Simulation summary

rhombohedral BaCuSr$_{2}$ [R3m, rhombohedral], neutral vacancy on the Cu sublattice (V$_\text{Cu}$), pure-element reservoirs, 28-atom supercell
functional: r2SCAN
formation energy: -0.4 eV